{"formula": "ferroelectric orthorhombic hafnium oxide", "case": "phosphorus interstitial defect, chemical potentials referenced to the elemental phases", "xc": "HSE06", "remark": "a lower state may be missing; an unsure finite-size correction; not checked against measurements", "formation energy E_f of the defect with charge +5 for a Fermi level at the top of the valence band [eV]": -9.49}
{"formula": "the reaction SiN* → N* + Si* on Si-terminated CoSi2(111)", "xc": "RPBE//rev-vdW-DF2", "remark": "the surface itself rearranges", "barrier height from the adsorbed reactant to the transition state [eV]": 1.02}
{"formula": "an O vacancy near the interface of amorphous Al2O3 on bixbyite In2O3(001)", "case": "0.0 Å into the bixbyite In2O3 from interface 1, total charge +1, reaction: H in the O vacancy → the vacancy + H on a nearby anion", "xc": "r2SCAN + harmonic transition-state theory", "remark": "one path at one site in one model; the products have a lower arrangement; only H's modes are counted; no tunnelling; not checked against measurements", "kr,H/kr,D at 125 °C": 4.5, "kr,H/kr,D at 400 °C": 2.6}
{"formula": "amorphous oxide with a metal composition of In:Ga:Zn = 1:3:2", "case": "O atom (bonded to 1 In, 1 Ga and 2 Zn; 3.05 Å from the defect) at an O vacancy (charge +2; the missing O was bonded to 1 In, 1 Ga and 1 Zn; nearest metals Zn at 2.4 Å, In at 2.5 Å, Ga at 2.8 Å, Zn at 3.1 Å and Zn at 3.3 Å)", "xc": "HSE06 on r2SCAN geometries", "remark": "such values missed their lab check; a learned potential made the glass", "electric quadrupole coupling constant C_Q of the O-17 nucleus [MHz]": -2.07}
{"formula": "CoCp(CO)2 adsorbed on bare Cu2O(111)", "case": "coverage 0.81 per nm², intact", "xc": "rev-vdW-DF2//r2SCAN+rVV10", "remark": "not checked against measurements; the surface is metastable, as it has a lower form; a bond of the surface opens", "Ead (negative values indicate attraction to the surface) [eV]": -1.41}
{"formula": "polar Pca2₁ phase of Hf0.5Zr0.5O2 with 6.25 cat.% Al and compensating vacancies on 1.56% of O sites", "case": "(111) film, εxx = εyy = -2%, single SQS cell (Hf15Zr15Al2O63)", "xc": "r2SCAN+rVV10", "remark": "not checked against measurements; the polar phase is strongly distorted", "a-axis length [Å]": 5.217, "unit-cell parameter b [Å]": 5.025, "unit-cell dimension along the c axis [Å]": 5.044}
{"formula": "Be substituting for Hf at the 180° domain wall on (010) in ferroelectric orthorhombic (Pca2_1) Hf0.5Zr0.5O2", "case": "opposite sign of tetragonal distortion in the two domains, no polar-layer offset, local Pbca structure, cations layered along [001], defect of charge -2 at fractional coordinates (0, 0, 0) of the paraelectric parent, wall area 53 Å² per defect, oxygen crosses the cation plane as the wall moves", "xc": "LDA on r2SCAN+rVV10 geometries", "remark": "not checked against measurements", "barrier to domain-wall motion in the defect-free reference, same wall area [eV]": 0.766}
{"formula": "TaF5 + SiCl3 → TaF4 + SiCl3F TS (abstraction, gas phase)", "case": "S = 1/2 pathway", "xc": "ωB97X-D3(BJ)", "imag. freq. (abs. value) [1/cm]": 139, "Ta–Si distance for the extra bond between the two reactants [Å]": 2.78, "Ta–Si Mayer BO (additional inter-reactant bond)": 0.41, "Hirshfeld charge of the first reactant fragment [e]": -0.12, "α minus β electron population on the first reactant's atoms": 0.46}
{"formula": "low-density amorphous InGaZnO4 (5.53 g/cm³)", "case": "Zn atom (neighbours O at 1.89, 1.99, 2.03 and 2.12 Å; nearest metal Ga at 2.61 Å; 2.71 Å from the defect) at interstitial H (charge 0; as H on metal; nearest metals Zn at 1.7 Å, In at 2.4 Å, Zn at 2.7 Å, Zn at 3.0 Å and Zn at 3.8 Å)", "xc": "r²SCAN", "remark": "a learned potential made the glass; the structure isn't a minimum in HSE06; this form is never the stable one in HSE06", "s contribution to the local spin moment in the PAW sphere [electrons]": -0.002, "p component of the local spin magnetization in the PAW sphere [electrons]": -0.003, "d-orbital spin population in the atom's PAW sphere [electrons]": 0.003}
{"formula": "amorphous In-Ga-Zn oxide (In:Ga:Zn = 1:1:2)", "case": "O atom (bonded to 3 In and 1 Zn at 2.00 to 2.31 Å), defect-free, quenched sample 4", "xc": "r2SCAN with semicore states", "remark": "such values missed their lab check; a learned potential made the glass", "electric quadrupole coupling constant C_Q of the O-17 nucleus [MHz]": -3.27}
{"formula": "amorphous indium-zinc oxide (5:1 In:Zn)", "case": "O atom (bonded to 3 In and 1 Zn; 3.20 Å from the defect) at an O vacancy holding one H (charge +1; as H on metal; the missing O was bonded to 4 In; nearest metals In at 2.0 Å, In at 2.2 Å, In at 2.8 Å, In at 3.0 Å and In at 3.6 Å)", "xc": "r²SCAN", "remark": "not checked against measurements; a learned potential made the glass; without the cell's charged background, about 0.2 eV higher per unit of positive charge; with the core hole its sign may differ", "initial-state O 1s core-level binding energy shift relative to the O average in the defect-free film [eV]": 0.12, "initial-state ΔBE(O 1s) vs. the same atom without the defect [eV]": -0.05}
{"formula": "Al on Hf's site in a stack of monoclinic HfO2(010) between TiN(001) electrodes with 7.5 more O per nm²", "case": "in m-HfO2, 3.4 Å from the outermost atomic plane of the electrode at interface 1, coordinated by 7 O, 9.4×10¹³ cm⁻²", "xc": "LAK", "remark": "one site in one model; the defect moves or rebonds away from this site; includes a wider rearrangement of the stack; another form of the defect shifts it differently; only its sign was checked against measurements", "shift in electron barrier height (positive if the EWF increases) [eV]": 0.08}
{"formula": "initially bare amorphous Al2O3 slab with 9.9 O/nm² removed and 2 F added in place of each", "case": "surface area of 1.11 nm² per cell", "xc": "rev-vdW-DF2//r2SCAN+rVV10", "remark": "a rebuilt layer, which a real surface needn't reach; one patch of a glass that a learned potential made; the slab may be too thin", "vacuum-level shift ΔE_vac from the unmodified surface, with the slab-interior potential as reference [eV]": 1.69}
{"formula": "the Σ77 (645)[11-2] symmetric tilt grain boundary in fcc Ir", "xc": "RPBE", "remark": "the same calculation in r2SCAN missed its lab check", "grain-boundary energy, γGB [J/m²]": 1.439}
{"formula": "aqueous cleavage of the Si-O bond of Si(CH3)-O at a corner of the cage Si4O6, whose other corners bear H (a cluster model of a low-k organosilicate) by acid hydrolysis with H3O⁺", "case": "3 more waters included explicitly, 1 mol dm⁻³ etchant, proceeds directly with no adduct", "xc": "PBE0-D3(BJ)/SMD//B3LYP-D4", "remark": "this method missed its lab check; probably too high, as the hydronium must stay beside the bond", "largest free energy barrier at 25 °C measured from the reactants or any preceding minimum [kJ mol⁻¹]": 77.0, "log10(k_Eyring/s⁻¹) per bond at 25 °C with 1 mol/L etchant": -0.7}
{"formula": "V- and N-doped o-HfO2 (Pca2₁), V on 3.12% of cation sites and N on 1.56% of anion sites", "case": "stress-free, one Hf31VO63N SQS, homogeneous ferroelectric reversal, oxygen shifting across the cation planes via the Pbcm phase", "xc": "PBEsol", "remark": "the same calculation in r2SCAN+rVV10 missed its lab check; real films switch at far lower fields", "intrinsic switching field from the maximum slope of the energy path, forward [MV/cm]": 17.0, "theoretical intrinsic coercivity from the steepest slope of the polarization-reversal path, backward [MV/cm]": 17.0}